We ran RPBE on Ga2Al3YN6 (space group Pmm2, No. 25) (remark: doubtful: it includes the strain energy of another functional's geometry) and found that its enthalpy of formation is -0.7 eV per atom. We ran GGA-PBE on CdMgS2 (space group P3m1, No. 156) and found that its enthalpy of formation is -1.0 eV per atom. We ran GGA-PBEsol on BiLa2 (space group I4/mmm, No. 139) and found that its enthalpy of formation is -0.8 eV per atom. We ran r2SCAN+rVV10 on ZrPI (space group P3m1, No. 156) and found that its enthalpy of formation is -1.1 eV per atom. We ran GGA-PBEsol on Ta3GeSi5 (space group C2, No. 5) and found that its enthalpy of formation is -0.5 eV per atom. We ran rev-vdW-DF2 on ScNbC2 (space group R-3m) (remark: doubtful: it includes the strain energy of another functional's geometry) and found that its enthalpy of formation is -0.7 eV per atom. We ran PBE+D3(BJ) on HfPt3S3Se5 (space group Pm) and found that its enthalpy of formation is -0.6 eV per atom. We ran r2SCAN+rVV10 on Al4B4N4As3P (space group P-6m2, No. 187) (remark: doubtful: it includes the strain energy of another functional's geometry) and found that its enthalpy of formation is -0.4 eV per atom. We ran GGA-PBE on PbSiC2 (space group P3m1, No. 156) and found that its enthalpy of formation is 0.8 eV per atom. When SnVS2Se2 (space group Pm, No. 6) is calculated with DFT-LDA (remark: doubtful: it includes the strain energy of another functional's geometry), the enthalpy of formation is -0.6 eV per atom. When OsO2 (P42/mnm) is measured, the formation enthalpy is -70.4 kcal/mol (298 K). We ran DFT-LDA on rutile-type osmium(IV) oxide (remark: doubtful: it includes the strain energy of another functional's geometry) and found that its enthalpy of formation is -1.3 eV per atom. We ran GGA-PBEsol on ZrPbSi3Ge5 (space group Imm2) and found that its enthalpy of formation is 0.2 eV per atom.